Computed values

La2O3Te [Cc] / r2SCAN+rVV10 / formation energy from the elements -3.09 eV per atom
tetragonal Rb₂MnF₅ [P4/mmm, No. 123] / HSE / volume 19.6 Å³ per atom
orthorhombic DyCrB₄ [Pbam, No. 55] / GGA-PBEsol / ρ 7.50 g/cm3
AlPO4 [Cc] / r2SCAN0 / calculated VBM–CBM gap 8.64 eV; vs measured: AlPO4 (phase not stated): optical gap 8.1 eV